## LaCu2GaGe (P4/nmm), (103) surface
r²SCAN results
surface energy γ: 1.2 J/m2

## Y<sub>2</sub>HfO<sub>5</sub> (100) (#63)
r²SCAN results
surface energy γ: 1.0 J/m2

## Au<sub>2</sub>ZrAl (110) (#59)
r²SCAN results
remark: perhaps lowered by a distortion
surface energy γ: 1.2 J/m2

## AuMn3N (Pm-3m), (211) surface
r²SCAN results
surface energy γ: 1.9 J/m2

## Co<sub>3</sub>In<sub>2</sub>Sn<sub>2</sub> (011) (#71)
r²SCAN results
surface energy γ: 1.0 J/m2

## YS<sub>2</sub> (201) (#14)
r²SCAN results
surface energy γ: 0.7 J/m2

## NaTl<sub>2</sub>InF<sub>6</sub> (111) (#225)
r²SCAN results
surface energy γ: 0.4 J/m2

## Ti<sub>3</sub>NbAl<sub>2</sub> (10-10) (#164)
GGA-PBEsol results
surface energy γ: 2.4 J/m2

## Ti<sub>2</sub>PdC (0001) (#194)
r²SCAN results
surface energy γ: 1.8 J/m2

## BaPd<sub>3</sub>P<sub>2</sub> (100) (#12)
r²SCAN results
surface energy γ: 0.7 J/m2

## Tl<sub>4</sub>SeI<sub>2</sub> (112) (#64)
r2SCAN+rVV10 results
remark: perhaps lowered by a distortion
surface energy γ: 0.2 J/m2

## V<sub>2</sub>Cu<sub>3</sub>Sb<sub>4</sub> (10-10) (#194)
r²SCAN results
surface energy γ: 1.0 J/m2